DFT results

Calculations on a Ga atom (bonded to 5 O; 2.44 Å from the defect) at interstitial H (charge +1; as a hydroxyl; nearest metals Zn at 2.4 Å, Zn at 2.4 Å, Zn at 2.4 Å, Ga at 2.4 Å and In at 2.7 Å) in amorphous InGaZnO4 of low density (5.53 g/cm³) with LAK on r2SCAN geometries (remark: such values missed their lab check; a learned potential made the glass) yield a C_Q(⁷¹Ga) of 18.9 MHz.